1. gas-phase dissociation Mg(iPr)Cl → Mg(iPr) + Cl: ωB97M-V//ωB97X-D3(BJ) (remark: not checked against measurements) bond strength (BDE, 0 K) 4.88 eV
2. NiSi (space group Pnma, No. 62), vacancy-mediated W diffusion, at a Ni lattice site with a paired Ni vacancy, cell axes ordered b < a < c, rich limits bounded by the pure elements or by spontaneously forming vacancies, no competing compounds included: optB86b-vdW on r2SCAN geometries (remark: the same calculation in r2SCAN missed its lab check; diffusion in real samples may be far faster) diffusion activation energy at the equilibrium vacancy concentration under Ni-rich conditions 3.91 eV, diffusion activation energy at the equilibrium vacancy concentration under Si-rich conditions 2.93 eV
3. amorphous SiO2 surface with 4.1 F atoms per nm², reaction RuO4 → RuO4 (which only trades O with the surface, and is left with no bond to it), 1.45 nm² supercell, gas pressure 10 Pa: transition-state theory on HSE06-D3(BJ)//r2SCAN+rVV10 (remark: r2SCAN+rVV10 missed its lab check on sticking probabilities; a product has no bond to the surface, and might desorb; one patch of a glass that a learned potential made; other bonds change too; the slab has a lower form; with estimated vibrations) log10(r_net / s⁻¹) per site at 150 °C, competing reactions neglected -25.4, log10(r_net / s⁻¹) per site at 250 °C, competing reactions neglected -20.5, log10(r_net / s⁻¹) per site at 350 °C, competing reactions neglected -17.2, log10(r_net / s⁻¹) per site at 450 °C, competing reactions neglected -14.8
4. adsorbed CHCCHCHCCH on W(110): optB88-vdW//rev-vdW-DF2 (remark: the same calculation in rev-vdW-DF2 missed its lab check on binding energies) free energy of adsorption with harmonic vibrational contributions at 200 °C and 10 Pa -6.64 eV, free energy of adsorption with harmonic vibrational contributions at 300 °C and 10 Pa -6.30 eV, free energy of adsorption with harmonic vibrational contributions at 400 °C and 10 Pa -5.96 eV
5. RbAu4In2 (space group I4/mcm), r2SCAN structure: LAK + Boltzmann transport with a constant mean free path (remark: not checked against measurements) transverse orbital magnetoresistance Δρ/ρ at Bλ = 100 T nm (averaged over three axes) 8.2 %, transverse orbital magnetoresistance Δρ/ρ at Bλ = 1000 T nm (averaged over three axes) 150 %, orbital contribution to the longitudinal magnetoresistance at Bλ = 100 T nm, averaged over x, y and z 4.8 %, orbital contribution to the longitudinal magnetoresistance at Bλ = 1000 T nm, averaged over x, y and z 55 %
6. Al(111) with 3.6 H/nm² on the terrace, etch step *AlH + *H → AlH2(g) (the Al is an adatom, and takes H from the terrace), A = 1.10 nm² per surface cell: transition-state theory on rev-vdW-DF2//r2SCAN+rVV10 (remark: not checked against measurements; the products lie above the transition state) log10 of the rate constant of crossing the barrier in s⁻¹ from the start of the path, 25 °C 11.7
7. neutral C atom interacting with a neutral Mo atom in vacuum, spin treatment: unrestricted, state: lowest found: scalar-relativistic MP2 (remark: unlike r2SCAN's) number of unpaired electrons (nα − nβ) at r = 0.7 Å 0.00, number of unpaired electrons (nα − nβ) at r = 0.9 Å 4
8. the gas-phase dissociative electron attachment e⁻ + Al(SiH3) → Al⁻ + SiH3: CCSD(T)//ωB97X-D3(BJ) (remark: not checked against measurements) thermodynamic threshold energy at 0 K 1.99 eV